Computed values

low-density amorphous structure of InGaZnO4 at 5.24 grams per cubic centimetre, O atom (bonded to 1 In and 2 Ga; 2.96 Å from the defect) at interstitial H (charge -1; as a hydroxyl; nearest metals Zn at 2.5 Å, Ga at 2.7 Å, In at 2.9 Å, Ga at 3.3 Å and Ga at 3.6 Å) | LAK on r2SCAN geometries (remark: such values missed their lab check; a learned potential made the glass; metals trap two of the electrons, and in HSE06 such forms are almost never as stable as charge +1; includes a lasting rearrangement of the glass) | ¹⁷O NMR quadrupolar coupling parameter C_Q 5.37 MHz